Computed values

Within r²SCAN, from the Fermi surface, Ba3Ag2Ge2Te (space group R-3m) is found to have a mean plasma frequency of 2.80 eV. ScNb2C2 (space group R-3m) was studied in r²SCAN, from the Fermi surface, where its mean plasma frequency equals 3.73 eV. Ba2Ge3Te (space group P21/m) was studied in PBEsol, from the Fermi surface, where its mean plasma frequency equals 3.37 eV. Hf2AsS2 (space group R-3m) was studied in r²SCAN, from the Fermi surface, where its mean plasma frequency equals 3.54 eV. Within r²SCAN+rVV10, from the Fermi surface, YIrC (space group P4/mmm) is found to have a mean plasma frequency of 6.49 eV. Within r²SCAN, from the Fermi surface, Sc6RuTe2 (space group P-62m) is found to have a mean plasma frequency of 1.76 eV. Within r²SCAN+rVV10, from the Fermi surface, K2NaPtGe4 (space group Pmmn) is found to have a mean plasma frequency of 3.07 eV. Within r²SCAN, from the Fermi surface, V7Pt (space group Pm-3) is found to have a mean plasma frequency of 3.80 eV. Within PBE, from the Fermi surface, Zr4ReGa3 (space group I4/mcm) is found to have a mean plasma frequency of 2.33 eV. Within r²SCAN, from the Fermi surface, Hf6FeSb2 (space group P-62m) is found to have a mean plasma frequency of 2.86 eV. Within r²SCAN, from the Fermi surface, Lu3Ru3SiAs2 (space group P-62m) is found to have a mean plasma frequency of 3.71 eV. HfTe3 (space group C2/m) was studied in r²SCAN, from the Fermi surface, where its mean plasma frequency equals 3.69 eV. Within r²SCAN, from the Fermi surface, NbCoP2 (space group Pnma) is found to have a mean plasma frequency of 3.10 eV. Ir2PtBe4 (space group I4/mmm) was studied in r²SCAN+rVV10, from the Fermi surface, where its mean plasma frequency equals 6.21 eV. Within PBEsol, from the Fermi surface, CsPd5SbS2 (space group P4/mmm) is found to have a mean plasma frequency of 3.43 eV. Within r²SCAN, from the Fermi surface, CaIr2Si2 (space group I4/mmm) is found to have a mean plasma frequency of 4.56 eV.